Relaxed structures from a DFT study of W on Si's site at the 30° Shockley partial in Si (Fd-3m)

They can include metastable forms and reference structures, such as a clean host or a free molecule. Learned potentials proposed many of the starting structures, and made any amorphous part.

The defect in the perfect supercell (Si575W), relaxed in r2SCAN:
576
Lattice="20.0042 -18.8602 0 20.0042 18.8602 0 0 0 15.3993" pbc="T T T"
Si 22.224 -15.714 -0.002
Si 17.785 -12.578 -0.001
Si 24.464 -12.56 -0.001
Si 11.116 -10.216 0
Si 13.341 -9.432 0
Si 26.706 -9.389 -0.001
Si 13.341 -7.074 0.001
Si 8.89 -6.288 0.001
Si 15.565 -6.29 0
Si 8.886 -3.931 0.001
Si 15.559 -3.932 0.001
Si 22.231 -3.927 -0.002
Si 28.867 -3.891 0.026
Si 4.435 -3.142 -0.001
Si 11.11 -3.147 0.001
Si 17.782 -3.147 0.001
Si 4.439 -0.784 0
Si 11.11 -0.79 0.002
Si 17.781 -0.789 0.002
Si 24.448 -0.781 0
Si 6.663 0.002 0
Si 13.334 -0.009 0.004
Si 20.003 -0.002 0.002
Si 26.667 0.011 0
Si 13.336 2.348 0.007
Si 6.668 2.362 0.001
Si 20.004 2.355 0.003
Si 26.669 2.367 0.001
Si 8.892 3.148 0.002
Si 15.562 3.124 0.005
Si 22.226 3.144 0.002
Si 28.892 3.149 0.001
Si 8.905 5.511 0.008
Si 15.569 5.477 0.017
Si 22.227 5.502 0.002
Si 28.895 5.505 0.001
Si 11.137 6.274 0.014
Si 17.785 6.28 0.005
Si 24.448 6.291 0.001
Si 31.119 6.286 0
Si 17.791 8.636 0.006
Si 24.448 8.647 0.001
Si 20.009 9.43 0.001
Si 26.672 9.432 0.001
Si 19.995 11.787 0
Si 26.669 11.789 0.001
Si 22.218 12.574 0
Si 22.214 14.932 -0.002
Si 11.106 8.627 0.055
Si 13.358 9.469 0.091
Si 18.89 -15.719 1.923
Si 18.899 -13.36 1.923
Si 25.568 -13.354 1.924
Si 14.451 -12.578 1.923
Si 21.123 -12.571 1.923
Si 14.454 -10.219 1.924
Si 21.132 -10.212 1.92
Si 27.799 -10.203 1.923
Si 10.004 -9.43 1.926
Si 16.678 -9.433 1.924
Si 23.358 -9.421 1.918
Si 30.008 -9.388 1.943
Si 10.003 -7.073 1.926
Si 16.68 -7.076 1.924
Si 23.391 -7.064 1.905
Si 30.016 -7.031 1.905
Si 12.228 -6.29 1.927
Si 18.905 -6.289 1.923
Si 25.632 -6.28 1.887
Si 32.238 -6.287 1.867
Si 5.548 -3.928 1.924
Si 12.222 -3.932 1.927
Si 18.896 -3.932 1.925
Si 25.556 -3.924 1.926
Si 32.203 -3.928 1.905
Si 34.429 -3.155 1.912
Si 7.772 -3.145 1.925
Si 14.446 -3.149 1.927
Si 21.117 -3.145 1.924
Si 27.761 -3.12 1.94
Si 1.097 -0.789 1.921
Si 7.773 -0.787 1.925
Si 14.446 -0.792 1.929
Si 21.115 -0.787 1.926
Si 27.774 -0.768 1.93
Si 34.441 -0.797 1.92
Si 3.322 -0.001 1.923
Si 9.996 -0.004 1.926
Si 16.67 -0.009 1.929
Si 23.336 0.002 1.926
Si 29.998 0.006 1.925
Si 36.663 -0.007 1.921
Si 16.672 2.347 1.933
Si 3.33 2.358 1.923
Si 9.998 2.354 1.928
Si 23.337 2.36 1.927
Si 30.002 2.361 1.926
Si 36.671 2.352 1.923
Si 5.554 3.147 1.925
Si 12.223 3.129 1.933
Si 18.893 3.139 1.929
Si 32.229 3.137 1.921
Si 25.558 3.15 1.926
Si 12.231 5.483 1.942
Si 18.895 5.496 1.93
Si 25.56 5.506 1.927
Si 32.232 5.496 1.923
Si 14.46 6.236 1.948
Si 7.786 6.298 1.927
Si 21.116 6.287 1.928
Si 27.784 6.29 1.926
Si 14.482 8.579 1.94
Si 21.117 8.644 1.927
Si 27.784 8.647 1.926
Si 16.68 9.427 1.926
Si 23.338 9.434 1.926
Si 16.643 11.782 1.908
Si 23.332 11.79 1.924
Si 18.871 12.567 1.919
Si 25.555 12.575 1.925
Si 18.862 14.925 1.912
Si 21.09 15.713 1.918
Si 20.002 -16.504 3.849
Si 22.225 -15.716 3.849
Si 15.563 -13.362 3.849
Si 22.232 -13.358 3.849
Si 17.787 -12.575 3.849
Si 24.454 -12.569 3.849
Si 11.117 -10.218 3.85
Si 17.793 -10.217 3.848
Si 24.459 -10.211 3.847
Si 13.341 -9.433 3.85
Si 20.018 -9.43 3.847
Si 26.679 -9.42 3.845
Si 20.029 -7.072 3.842
Si 26.689 -7.062 3.844
Si 22.259 -6.287 3.836
Si 28.906 -6.274 3.84
Si 28.888 -3.917 3.848
Si 35.547 -3.931 3.84
Si 4.431 -3.143 3.847
Si 31.111 -3.139 3.84
Si 4.435 -0.786 3.848
Si 24.447 -0.784 3.85
Si 31.111 -0.783 3.848
Si 37.777 -0.789 3.847
Si 6.66 0 3.85
Si 33.335 -0.003 3.846
Si 40 -0.002 3.848
Si 6.664 2.358 3.85
Si 33.339 2.354 3.848
Si 35.562 3.141 3.848
Si 31.121 6.284 3.849
Si 13.335 9.438 3.822
Si 13.332 11.798 3.814
Si 19.992 11.788 3.845
Si 15.553 12.572 3.841
Si 22.216 12.575 3.848
Si 22.209 14.932 3.845
Si 17.766 15.714 3.845
Si 13.343 -7.076 3.851
Si 8.888 -6.287 3.851
Si 15.569 -6.292 3.851
Si 8.884 -3.93 3.851
Si 15.56 -3.934 3.851
Si 22.227 -3.93 3.85
Si 11.109 -3.146 3.852
Si 17.782 -3.149 3.851
Si 24.445 -3.143 3.85
Si 11.109 -0.789 3.852
Si 17.782 -0.792 3.854
Si 13.333 -0.008 3.855
Si 20.003 -0.003 3.852
Si 26.666 0.012 3.853
Si 13.335 2.349 3.859
Si 20.004 2.354 3.853
Si 26.668 2.368 3.853
Si 8.887 3.144 3.851
Si 15.562 3.124 3.863
Si 22.225 3.145 3.852
Si 28.893 3.147 3.852
Si 8.892 5.503 3.852
Si 15.57 5.476 3.874
Si 22.226 5.502 3.853
Si 28.896 5.504 3.851
Si 11.112 6.293 3.853
Si 17.784 6.281 3.856
Si 24.448 6.293 3.851
Si 17.784 8.639 3.853
Si 24.449 8.649 3.85
Si 11.115 8.653 3.853
Si 20.004 9.431 3.85
Si 26.672 9.434 3.851
Si 26.667 11.791 3.851
Si 14.449 8.648 5.747
Si 18.891 -15.718 5.774
Si 18.897 -13.36 5.775
Si 25.563 -13.357 5.775
Si 14.452 -12.576 5.775
Si 21.12 -12.573 5.774
Si 14.455 -10.218 5.775
Si 21.126 -10.215 5.775
Si 27.789 -10.211 5.769
Si 10.005 -9.431 5.775
Si 16.68 -9.433 5.774
Si 23.349 -9.427 5.774
Si 30.008 -9.419 5.778
Si 10.003 -7.073 5.775
Si 16.688 -7.075 5.775
Si 23.353 -7.069 5.773
Si 30.011 -7.061 5.771
Si 12.228 -6.29 5.775
Si 18.917 -6.291 5.775
Si 25.573 -6.282 5.772
Si 32.233 -6.283 5.76
Si 5.543 -3.927 5.775
Si 12.223 -3.932 5.776
Si 18.893 -3.933 5.776
Si 25.56 -3.925 5.773
Si 32.218 -3.926 5.767
Si 7.769 -3.144 5.775
Si 14.447 -3.15 5.777
Si 21.112 -3.147 5.774
Si 27.78 -3.136 5.772
Si 34.442 -3.146 5.769
Si 1.102 -0.786 5.774
Si 7.771 -0.786 5.775
Si 14.447 -0.793 5.779
Si 21.114 -0.788 5.776
Si 27.779 -0.778 5.774
Si 34.445 -0.789 5.773
Si 3.326 0 5.775
Si 9.996 -0.001 5.776
Si 16.67 -0.01 5.782
Si 23.335 0.001 5.774
Si 30.004 0.001 5.775
Si 36.668 -0.003 5.773
Si 16.673 2.347 5.785
Si 3.331 2.358 5.775
Si 9.998 2.357 5.776
Si 23.336 2.36 5.776
Si 30.005 2.359 5.776
Si 36.672 2.355 5.774
Si 5.554 3.145 5.775
Si 12.221 3.144 5.779
Si 18.893 3.139 5.779
Si 32.229 3.141 5.775
Si 25.556 3.155 5.774
Si 12.221 5.503 5.778
Si 18.896 5.497 5.779
Si 25.558 5.51 5.775
Si 32.233 5.499 5.775
Si 7.781 6.292 5.775
Si 14.443 6.288 5.779
Si 21.116 6.288 5.778
Si 27.783 6.292 5.775
Si 21.116 8.646 5.774
Si 27.784 8.648 5.775
Si 16.67 9.434 5.773
Si 23.337 9.435 5.775
Si 16.665 11.79 5.768
Si 23.327 11.792 5.776
Si 18.886 12.574 5.773
Si 25.552 12.576 5.776
Si 18.879 14.931 5.772
Si 21.103 15.716 5.774
Si 20.001 -16.504 7.7
Si 22.224 -15.717 7.7
Si 15.563 -13.363 7.701
Si 22.231 -13.359 7.7
Si 17.787 -12.576 7.701
Si 24.454 -12.57 7.7
Si 11.118 -10.217 7.7
Si 17.79 -10.218 7.7
Si 24.463 -10.212 7.7
Si 13.342 -9.433 7.7
Si 20.014 -9.43 7.7
Si 26.686 -9.422 7.697
Si 13.343 -7.075 7.7
Si 20.028 -7.073 7.706
Si 26.687 -7.064 7.699
Si 8.889 -6.287 7.7
Si 15.569 -6.291 7.699
Si 22.257 -6.286 7.71
Si 28.905 -6.28 7.701
Si 8.885 -3.929 7.7
Si 15.56 -3.934 7.702
Si 22.225 -3.929 7.698
Si 28.887 -3.922 7.696
Si 35.548 -3.928 7.699
Si 4.431 -3.143 7.702
Si 11.109 -3.145 7.7
Si 17.782 -3.149 7.703
Si 24.442 -3.141 7.694
Si 31.113 -3.15 7.702
Si 4.435 -0.786 7.702
Si 11.109 -0.787 7.701
Si 17.782 -0.792 7.706
Si 24.447 -0.782 7.698
Si 31.112 -0.789 7.7
Si 37.776 -0.788 7.7
Si 6.66 0 7.701
Si 13.333 -0.004 7.701
Si 20.003 -0.003 7.702
Si 26.664 0.017 7.692
Si 33.335 -0.007 7.701
Si 40 -0.002 7.7
Si 6.664 2.358 7.701
Si 13.334 2.354 7.701
Si 20.004 2.355 7.703
Si 26.668 2.371 7.696
Si 33.339 2.352 7.701
Si 8.887 3.145 7.701
Si 15.555 3.141 7.705
Si 22.225 3.145 7.701
Si 28.893 3.15 7.698
Si 35.562 3.139 7.701
Si 8.891 5.503 7.7
Si 15.559 5.502 7.702
Si 22.227 5.502 7.702
Si 28.896 5.506 7.699
Si 11.112 6.292 7.704
Si 17.782 6.285 7.704
Si 24.448 6.293 7.701
Si 31.121 6.285 7.701
Si 17.788 8.641 7.691
Si 24.447 8.649 7.701
Si 11.105 8.651 7.707
Si 20.007 9.434 7.699
Si 26.671 9.434 7.7
Si 13.316 9.455 7.654
Si 13.336 11.808 7.702
Si 19.988 11.79 7.705
Si 26.668 11.791 7.7
Si 15.557 12.575 7.695
Si 22.214 12.575 7.703
Si 22.209 14.932 7.704
Si 17.768 15.714 7.7
Si 14.488 8.644 9.519
Si 18.89 -15.721 9.626
Si 18.898 -13.362 9.627
Si 25.566 -13.356 9.625
Si 14.451 -12.578 9.626
Si 21.123 -12.572 9.626
Si 14.453 -10.22 9.626
Si 21.128 -10.213 9.625
Si 27.804 -10.21 9.62
Si 10.005 -9.43 9.624
Si 16.677 -9.434 9.626
Si 23.351 -9.422 9.623
Si 30.023 -9.402 9.643
Si 10.003 -7.072 9.624
Si 16.68 -7.076 9.626
Si 23.388 -7.064 9.639
Si 30.01 -7.042 9.64
Si 12.228 -6.289 9.624
Si 18.905 -6.291 9.626
Si 5.548 -3.927 9.625
Si 12.223 -3.931 9.625
Si 18.896 -3.934 9.627
Si 25.553 -3.921 9.616
Si 32.208 -3.93 9.641
Si 34.431 -3.159 9.629
Si 7.773 -3.143 9.625
Si 14.446 -3.147 9.626
Si 21.117 -3.145 9.625
Si 27.756 -3.112 9.597
Si 1.096 -0.789 9.628
Si 7.774 -0.785 9.626
Si 14.446 -0.789 9.626
Si 21.116 -0.787 9.626
Si 27.772 -0.763 9.614
Si 34.44 -0.797 9.629
Si 3.322 -0.001 9.627
Si 9.998 0 9.626
Si 16.668 -0.001 9.628
Si 23.336 0.003 9.624
Si 29.998 0.006 9.619
Si 36.662 -0.009 9.627
Si 3.329 2.357 9.626
Si 10 2.358 9.626
Si 16.668 2.359 9.63
Si 23.337 2.36 9.625
Si 30.003 2.362 9.621
Si 36.671 2.35 9.627
Si 5.554 3.145 9.626
Si 12.225 3.139 9.627
Si 18.891 3.142 9.628
Si 32.229 3.137 9.627
Si 25.558 3.151 9.624
Si 12.222 5.498 9.625
Si 18.892 5.5 9.629
Si 25.56 5.507 9.625
Si 32.232 5.496 9.626
Si 7.785 6.292 9.626
Si 14.443 6.28 9.634
Si 21.114 6.288 9.627
Si 27.784 6.291 9.624
Si 21.113 8.645 9.626
Si 27.784 8.648 9.624
Si 16.696 9.441 9.622
Si 23.335 9.434 9.626
Si 16.642 11.791 9.633
Si 23.331 11.791 9.626
Si 18.871 12.572 9.634
Si 25.555 12.576 9.625
Si 18.863 14.928 9.635
Si 21.092 15.714 9.63
Si 25.627 -6.277 9.653
Si 32.233 -6.298 9.657
Si 11.116 -10.216 11.549
Si 24.467 -10.199 11.546
Si 13.34 -9.432 11.55
Si 26.689 -9.386 11.524
Si 13.341 -7.074 11.55
Si 8.89 -6.287 11.549
Si 15.565 -6.29 11.55
Si 22.231 -3.927 11.55
Si 28.86 -3.879 11.508
Si 17.782 -3.147 11.55
Si 24.451 -3.138 11.548
Si 24.448 -0.781 11.548
Si 31.105 -0.774 11.546
Si 26.667 0.011 11.547
Si 26.669 2.366 11.549
Si 28.893 3.149 11.547
Si 8.897 5.499 11.547
Si 28.895 5.505 11.549
Si 24.449 6.291 11.55
Si 31.12 6.286 11.549
Si 11.146 8.627 11.547
Si 24.449 8.648 11.549
Si 13.423 9.277 11.5
Si 26.672 9.433 11.549
Si 26.669 11.79 11.549
Si 19.996 -16.512 11.552
Si 22.222 -15.717 11.551
Si 15.562 -13.366 11.552
Si 22.236 -13.357 11.552
Si 17.785 -12.578 11.551
Si 24.463 -12.561 11.55
Si 17.79 -10.219 11.551
Si 20.014 -9.431 11.55
Si 20.023 -7.073 11.551
Si 26.797 -7.029 11.589
Si 22.249 -6.285 11.551
Si 29.057 -6.214 11.631
Si 35.495 -3.976 11.567
Si 8.886 -3.929 11.55
Si 15.559 -3.932 11.55
Si 4.435 -3.143 11.55
Si 11.11 -3.145 11.55
Si 31.075 -3.123 11.552
Si 4.438 -0.785 11.55
Si 11.11 -0.787 11.551
Si 17.782 -0.79 11.55
Si 37.757 -0.81 11.555
Si 6.662 0 11.551
Si 13.334 -0.004 11.552
Si 20.004 -0.002 11.55
Si 33.328 -0.015 11.555
Si 39.986 -0.012 11.553
Si 33.339 2.346 11.554
Si 6.666 2.358 11.55
Si 13.335 2.354 11.553
Si 20.004 2.356 11.551
Si 8.889 3.142 11.552
Si 15.555 3.146 11.556
Si 22.226 3.145 11.55
Si 35.558 3.135 11.552
Si 15.557 5.509 11.565
Si 22.227 5.502 11.551
Si 11.122 6.272 11.561
Si 17.782 6.286 11.556
Si 17.779 8.642 11.558
Si 20.002 9.432 11.551
Si 19.994 11.788 11.552
Si 15.487 12.52 11.569
Si 22.218 12.575 11.551
Si 22.214 14.932 11.551
Si 17.727 15.69 11.562
Si 13.224 11.772 11.663
Si 27.772 -10.182 13.449
Si 30.669 -6.477 13.44
W 12.197 10.366 13.393
Si 18.87 -15.743 13.474
Si 18.889 -13.377 13.474
Si 25.58 -13.34 13.475
Si 14.45 -12.576 13.474
Si 21.115 -12.58 13.474
Si 14.453 -10.218 13.474
Si 21.126 -10.219 13.474
Si 10.004 -9.43 13.475
Si 16.677 -9.432 13.474
Si 23.352 -9.424 13.472
Si 10.003 -7.073 13.475
Si 16.68 -7.074 13.475
Si 23.371 -7.066 13.473
Si 12.227 -6.289 13.475
Si 18.905 -6.288 13.474
Si 25.601 -6.275 13.471
Si 31.943 -4.178 13.47
Si 5.548 -3.929 13.475
Si 12.223 -3.931 13.475
Si 18.895 -3.931 13.475
Si 25.567 -3.917 13.472
Si 34.256 -3.32 13.473
Si 7.773 -3.145 13.475
Si 14.447 -3.148 13.475
Si 21.117 -3.144 13.474
Si 27.784 -3.126 13.471
Si 34.372 -0.908 13.473
Si 1.102 -0.786 13.474
Si 7.774 -0.787 13.475
Si 14.446 -0.791 13.476
Si 21.115 -0.786 13.475
Si 27.775 -0.772 13.473
Si 36.609 -0.066 13.474
Si 3.328 0.004 13.475
Si 9.998 -0.004 13.477
Si 16.669 -0.006 13.475
Si 23.337 0.003 13.474
Si 29.998 0.011 13.472
Si 36.646 2.311 13.474
Si 3.337 2.365 13.475
Si 9.998 2.354 13.477
Si 16.672 2.351 13.476
Si 23.337 2.36 13.475
Si 30.002 2.365 13.473
Si 12.223 3.129 13.481
Si 18.893 3.139 13.476
Si 32.227 3.142 13.474
Si 5.564 3.156 13.475
Si 25.558 3.15 13.475
Si 12.224 5.483 13.485
Si 18.895 5.496 13.478
Si 25.559 5.506 13.475
Si 32.231 5.5 13.474
Si 7.812 6.305 13.475
Si 14.439 6.264 13.506
Si 21.116 6.287 13.476
Si 27.783 6.29 13.475
Si 14.485 8.616 13.47
Si 21.116 8.644 13.475
Si 27.784 8.647 13.475
Si 10.004 9.41 13.521
Si 16.683 9.443 13.489
Si 23.337 9.433 13.474
Si 16.657 11.794 13.481
Si 23.332 11.79 13.475
Si 18.88 12.571 13.476
Si 25.556 12.574 13.475
Si 18.873 14.927 13.475
Si 21.099 15.717 13.474
Si 26.805 -7.031 15.348
Si 29.073 -6.229 15.295
Si 13.276 11.787 15.305
Si 19.999 -16.508 15.397
Si 15.562 -13.366 15.397
Si 22.237 -13.354 15.397
Si 17.79 -10.219 15.398
Si 24.479 -10.199 15.391
Si 20.014 -9.43 15.397
Si 20.023 -7.072 15.397
Si 22.249 -6.285 15.395
Si 35.506 -3.964 15.375
Si 24.451 -3.138 15.397
Si 31.078 -3.125 15.392
Si 31.105 -0.775 15.397
Si 37.763 -0.802 15.393
Si 33.328 -0.016 15.392
Si 39.989 -0.006 15.395
Si 33.339 2.345 15.394
Si 35.558 3.135 15.397
Si 15.5 12.544 15.387
Si 17.732 15.702 15.385
